DFT results

the reaction CF2CCHC(CF2)OH* → CF2CCHC(CF2)O* + H* on Al-terminated θ-CuAl2(001) by optB88-vdW//rev-vdW-DF2 (remark: the same calculation in rev-vdW-DF2 missed its lab check) → ETS − EIS, with the adsorbed reactant as initial state 0.83 eV, apparent activation barrier, referenced to the gas-phase reactant -2.64 eV
surface obtained by adsorbing 6.2 HF per nm² on the bare (111) face of bixbyite-structured Y2O3, removal of one surface atom as YF3(g), 1.94 nm² surface cell by r²SCAN+rVV10 (remark: not checked against measurements; a rebuilt layer, which a real surface needn't reach; an upper bound) → energy cost of removal at the easiest site found, with any ligands abstracted from the surface 7.04 eV